thermal ALD of NbSi2 on Si-terminated NbSi2(10-12) from NbH3Cp2, then SiH3CH3, doses: 10 Pa for 2 s then 100 Pa for 10 s, with 5 s purges | a mean-field microkinetic model on optB88-vdW//rev-vdW-DF2 (worse than guessing on published processes) (remark: this model missed its lab check; the model has no sink for the precursor's carbon, so any that stays limits growth; saturation is unsure, as dense layers rebuild the surface; no growth of NbSi2, with solid SiC favoured; that may be false, as this functional puts deposition too far uphill) | net Nb gain per ALD cycle at a substrate temperature of 300 °C 0.00 atoms/nm² | net Si gain per ALD cycle at a substrate temperature of 300 °C 0.00 atoms/nm²